Computed values

Within GGA-PBEsol, Bi2Ba3O6 in No. 139 is found to have a formation energy of -2.1 eV/atom. ordered Mg0.5Zn0.5O in No. 31 (at 10 GPa) was studied in GGA-PBEsol, where its mean atomic volume equals 11 Å3/atom.